the reactant complex of the gas-phase ligand exchange HfH3Cl + BH3 → HfH4 + BH2Cl, singlet
functional: PBE0-D3(BJ)//ωB97X-D3(BJ)
remark: not checked against measurements
enthalpy at 298 K relative to the separated reactants: -255.7 kJ/mol

HfO2 (Pca21), Ti on Hf's site next to Zr on Hf's site, charge -2, spin 1, about C1 symmetry, nucleus: O with 3 Hf at 2.11 to 2.17 Å and 1 Ti at 2.19 Å, 2.19 Å from the atom with the most spin
functional: r2SCAN on HSE06 geometries
remark: the electron may be partly the host's own; in a test radical the isotropic part was over 25% off the all-electron value
isotropic ¹⁷O hyperfine coupling a: 0.41 MHz
axial ¹⁷O hyperfine coupling b (A∥ = a + 2b): 0.50 MHz

corundum (aluminium oxide), F(O)-C(O), charge +1, spin 1, about C1 symmetry, nucleus: Al with 5 O at 1.85 to 1.99 Å and 1 C at 1.97 Å, 1.97 Å from the atom with the most spin
functional: HSE
remark: the ground state is unsure; the isotropic part lacks core polarization
principal ²⁷Al hyperfine value (smallest in size): 7.55 MHz
principal ²⁷Al hyperfine value (middle in size): 8.20 MHz
principal ²⁷Al hyperfine value (largest in size): 20.7 MHz

wurtzite AlN (P63mc), Mn on Al's site, net spin 2 μB at charge +2 and 3 μB at charge +1
functional: HSE
remark: such values missed their lab check
relaxation energy (charge +2, from the geometry of charge +1): 0.78 eV
Huang Rhys factor (charge +2, from the geometry of charge +1): 10
effective phonon energy (charge +2, along the +2/+1 configuration coordinate): 67 meV
relaxation energy (charge +1, from the geometry of charge +2): 0.89 eV
Huang Rhys factor (charge +1, from the geometry of charge +2): 12
effective phonon energy (charge +1, along the +2/+1 configuration coordinate): 67 meV